DFT results

orthorhombic AgAlB4 in Immm
functional: PBEsol+D3
calculated energy band gap: 0.00 eV

tetragonal molybdenum trisulfide (MoS3) in P4/ncc
functional: rev-vdW-DF2
formation energy: -0.47 eV atom⁻¹
measured: MoS3 (phase not stated): formation enthalpy -61 kcal/mol (298 K)